Simulation summary

We ran ωB97M-V/C-PCM//B3LYP-D4 on SiGe etching by aqueous OH⁻ plus N(CH3)4⁺ (cluster GeH2(SiH3)-SiH3, Ge-Si bond broken) (3 further explicit waters, etchant at 1 mol/L, its parts already together, direct path with no adduct) (remark: this method missed its lab check; the change with temperature is unreliable; ωB97M-V's barriers for Ge and SiGe are far above those from measured etch rates) and found that its log10 of the Eyring rate constant per bond (s⁻¹) at 80 °C and 1 M preassociated etchant is -4.5.

When the adsorbed product of the step OH* + CF3COOH → O2CCF3* + H2O on hydroxylated α-cristobalite SiO2(101) (single silanols, 4.9 OH/nm²) (coverage 0.61 per nm²) is calculated with r2SCAN on r2SCAN+rVV10 geometries (remark: the product may have lower forms), the adsorption-induced vacuum level shift ΔE_vac (relative to the surface without adsorbate) is 0.06 eV.

When an O atom (bonded to 2 In, 1 Ga and 1 Zn; 3.68 Å from the defect) at interstitial H (charge -1; as H on metal; nearest metals Zn at 1.6 Å, In at 1.9 Å, In at 2.4 Å, In at 3.1 Å and In at 3.2 Å) in amorphous multicomponent oxide with In, Ga and Zn cations in a mole ratio of 4:2:3 is calculated with r²SCAN (remark: such values missed their lab check; a learned potential made the glass; usually not the lowest form at this charge; includes a lasting rearrangement of the glass), the oxygen-17 quadrupolar coupling C_Q is -1.78 MHz and the asymmetry η_Q of the quadrupole coupling tensor is 0.74.

We ran r2SCAN+rVV10 on the reaction [S]* + Mo(PhEt)2 → [S]Mo(PhEt)* + PhEt (Mo(PhEt)2 = bis(ethylbenzene)molybdenum) at a full inhibitor layer of butanethiol (bound by BuSH → C4H9* + S* + ½ H2; 2.7 per nm²) on bare (110) face of tungsten (1.48 nm² cell) (remark: not checked against measurements; from a constrained structure, not a true saddle) and found that its reaction barrier from the adsorbed state is 2.51 eV.

We ran RPBE//rev-vdW-DF2 on the Ru(10-15) surface reaction H* + Al(CH3)* → CH4* + Al* (remark: this method puts whole depositions too far uphill) and found that its reaction energy with each species adsorbed separately is 0.25 eV.

We ran r2SCAN+rVV10 on a Xe atom (no bond to the surface) of reacted XeF2 (split into Xe (with no bond to the surface) and 2 × F (on Si)) on a-Si3N4 with 4.3 NH2/nm² and 4.3 NH/nm² (coverage 0.86 per nm²) (remark: one small patch, and a learned potential made the glass; the surface is metastable, as it has a lower form; other products may be lower) and found that its height above the topmost non-hydrogen atom of the adsorbate-free surface is 2.3 Å.

When the gas-phase dissociative ionization e⁻ + InH3(py) → InH2(py) + H⁺ + 2 e⁻ (py: pyridine) is calculated with r2SCAN-D4//ωB97X-D3(BJ) (remark: not checked against measurements), the thermochemical reaction threshold ΔE(0 K) is 16.62 eV.

We ran HSE06-D3//r2SCAN+rVV10 on Pt(MeCp)Me3 adsorbed on hydroxylated monoclinic HfO2(-111), with 2.3 terminal OH and 2.3 bridging OH per nm² (coverage 0.76 per nm², intact) (remark: not checked against measurements) and found that its energy of adsorption, negative when adsorption is favorable is -1.20 eV.